Calculated properties

1. Fe4 Hf1 Sc1 (space group F-43m): r2SCAN reflection dip wavelength λ_dip 740 nm, dip reflectivity R_dip 56 %
2. ordered CaNi2Ge0.5Si0.5 (space group P-3m1): r2SCAN reflection dip wavelength λ_dip 530 nm, dip reflectivity R_dip 42 %
3. Mg1 Ni1 Pt1 Ti1 (space group F-43m): r2SCAN reflection dip wavelength λ_dip 510 nm, dip reflectivity R_dip 43 %
4. Ba2FeInO6 (space group Fm-3m): r2SCAN+U reflection dip wavelength λ_dip 600 nm, dip reflectivity R_dip 8 %
5. Mg1 Pt4 Sc5 (space group P4/mmm): r2SCAN reflection dip wavelength λ_dip 390 nm, dip reflectivity R_dip 24 %
6. Au4 Ca1 Mg1 Zn2 (space group R-3m): r2SCAN reflection dip wavelength λ_dip 410 nm, dip reflectivity R_dip 61 %
7. Al1 B1 Cr1 (space group Cmcm): r2SCAN reflection dip wavelength λ_dip 450 nm, dip reflectivity R_dip 46 %
8. Al2 Cu2 La1 (space group I4/mmm): r2SCAN reflection dip wavelength λ_dip 540 nm, dip reflectivity R_dip 43 %